Simulation summary

BaIrO4Sr (space group I4mm), biaxially strained by -2% in the (001) plane
functional: PBEsol
computed bandgap: 0.00 eV

O3TiV (space group R3c), biaxially strained by -1% in the (10-10) plane
functional: PBE
magnetization M: 0.00 μB/atom

Ga2N3Y (space group P-3m1)
functional: PBEsol
remark: doubtful
harmonic average of the effective mass of holes over crystal directions: 0.679 m_0

SiC (carborundum) (space group P6_3/mmc)
functional: r2SCAN
remark: doubtful: it includes the strain energy of another functional's geometry
structural energy difference relative to the P3m1 form: 862.3 meV atom⁻¹

CO6Si2 (space group C2)
functional: HSE06@PBE
computed smallest direct gap: 8.636 eV

LuAlO3 (space group R3m)
functional: HSE06
computed smallest direct gap: 5.394 eV

As8BIn7 (space group Pmm2)
functional: GFN1-xTB (tight binding)
frequency of the lowest Γ-point optical mode (negative values denote imaginary frequencies): -312.4 cm⁻¹

NbO6RuSr2 (space group P4/mmm)
functional: PBEsol
magnetization M: 0.11 μB/atom

CdI2, sheet
functional: HSE06
ionization energy: 6.95 eV

AsEuNSn (space group P3m1)
functional: SevenNet-0 (machine-learned potential)
bulk modulus B_0: 52 GPa

Mn3O7ScSr2 (space group Pmmm)
functional: PBE+U
maximum spin magnetic moment on a single atom: 4.230 Bohr magnetons

Co3NiSi8 (space group Cmmm)
functional: LAK
electronic DOS in a window of about ±0.4 eV centered on the Fermi energy: 0.240 states/eV per atom

MoSeTe (space group P-6m2)
functional: LDA
remark: doubtful
electron band mass: 0.66 m_0

AgBiO2 (space group P4mm), at p = 4.5 GPa
functional: PBEsol
lattice parameter a: 4.017 Å
density: 10.36 g/cm3
avg. NN distance r_NN: 2.272 Å
distance from silver to the closest atom in its first coordination shell: 2.305 Å
largest Ag–ligand distance in the first coordination shell: 2.305 Å
volumetric change: -6.303 %

hcp Cd (space group P63/mmc), -4.5% biaxial strain in the (10-10) plane, other dimensions held
functional: PBEsol
frequency of the lowest Γ-point optical mode (negative values denote imaginary frequencies): 46.05 cm⁻¹

CrMnO8V2 (space group C2/m), biaxially strained by +1% in the (001) plane
functional: PBE
cell volume per atom: 12.2 Å³ per atom